Calculated properties

GGA-PBEsol gives xenotime-type ScAsO4 an E_f of -2.3 eV per atom.
vdW-DF gives Hf3Zr2Se6Te4 [P3m1] (remark: doubtful: it includes the strain energy of another functional's geometry) an E_f of -1.1 eV per atom.
GGA-PBE predicts that CaHgP [P-62m] (remark: doubtful: it includes the strain energy of another functional's geometry) has an E_f of -0.7 eV per atom.
GGA-PBEsol predicts that NbSi2C3 [P3m1] has an E_f of 0.0 eV per atom.
PET-OMat-S (machine-learned potential) gives NbCr4MoC6 [P-6m2] an E_f of 0.0 eV per atom.
SevenNet-l3i5 (machine-learned potential) gives PbTiO2Se [Pmm2] an E_f of -1.7 eV per atom.
r²SCAN gives Y3ScO6 [Cmc2_1] an E_f of -3.9 eV per atom.
GGA-PBE gives Tm2NiAl12 [P4/nbm] an E_f of -0.3 eV per atom.
DFT-LDA predicts that TaTiSe2Te2 [P3m1] has an E_f of -0.7 eV per atom.
GGA-PBE gives Mg6ZnSe7 [R-3m] (remark: doubtful: it includes the strain energy of another functional's geometry) an E_f of -1.1 eV per atom.
r²SCAN gives Ba2RuTiO6 [P4/mmm] (remark: doubtful) an E_f of -2.7 eV per atom.
GGA-PBE gives In5P3As2 [I-4m2] an E_f of -0.2 eV per atom.